Simulation summary

Q: What does DD-r2SCAN give for Mg on Al's site next to interstitial H in α-Al2O3 (space group R-3c) (net spin 0 μB at charge 0 and 1 μB at charge -1, in a metastable form at charge 0) (remark: one charge is never the lowest (negative U); one vibration describes it poorly; from an extrapolated curve; such values missed their lab check)?
A: The electron–phonon coupling strength (Huang–Rhys factor) in charge state -1, from the geometry of charge state 0 is 63.

Task: estimate the DD-r2SCAN result for an O_{i} center in wurtzite AlN (total spin moment of 1 μB in the -1 charge state and 0 μB in the -2 charge state, with a metastable structure in the -2 charge state) (remark: one charge is never the lowest (negative U); one vibration describes it poorly; such values missed their lab check).
Answer: electron–phonon coupling strength (Huang–Rhys factor) in charge state -1, from the geometry of charge state -2 36, effective vibrational energy ħΩ of the charge -1 state along the -1/-2 configuration coordinate 43 meV, electron–phonon coupling strength (Huang–Rhys factor) in charge state -2, from the geometry of charge state -1 38, effective vibrational energy ħΩ of the charge -2 state along the -1/-2 configuration coordinate 47 meV, emission FWHM at 0 K for electron capture in charge state -1 0.64 eV and emission bandwidth at 0 K for hole capture by a center of charge -2 0.49 eV

Task: estimate the HSE result for a Tc_{Zr} center in baddeleyite (ZrO2) (total spin moment of 2 μB in the -3 charge state and 1 μB in the -4 charge state, with a metastable structure in the -3 charge state) (remark: one charge is never the lowest (negative U); one vibration describes it poorly; such values missed their lab check).
Answer: electron–phonon coupling strength (Huang–Rhys factor) in charge state -3, from the geometry of charge state -4 51, effective vibrational energy ħΩ of the charge -3 state along the -3/-4 configuration coordinate 26 meV, electron–phonon coupling strength (Huang–Rhys factor) in charge state -4, from the geometry of charge state -3 22 and effective vibrational energy ħΩ of the charge -4 state along the -3/-4 configuration coordinate 29 meV

Q: What does HSE give for the N_{O}-v_{Ga} associate in β-Ga2O3 (space group No. 12) (Ga site with 4 O neighbours at a mean 1.84 Å and O site with 3 Ga neighbours at a mean 1.87 Å, magnetic moment 0 μ_B at q = -2 and 1 μ_B at q = -3) (remark: one charge is never the lowest (negative U); a lower electronic state was found; the pair isn't bound at some charges; one vibration describes it poorly; from an extrapolated curve; such values missed their lab check)?
A: The electron–phonon coupling strength (Huang–Rhys factor) in charge state -3, from the geometry of charge state -2 is 120.

Q: What does r²SCAN give for the Sn_{Zn}-H_{i} associate in wurtzite ZnO (space group No. 186) (total spin moment of 0 μB in the +3 charge state and 1 μB in the +2 charge state, with a metastable structure in the +3 charge state) (remark: one charge is never the lowest (negative U); the pair isn't bound at some charges; one vibration describes it poorly; such values missed their lab check)?
A: The electron–phonon coupling strength (Huang–Rhys factor) in charge state +3, from the geometry of charge state +2 is 35, the effective vibrational energy ħΩ of the charge +3 state along the +3/+2 configuration coordinate is 46 meV and the effective vibrational energy ħΩ of the charge +2 state along the +3/+2 configuration coordinate is 40 meV.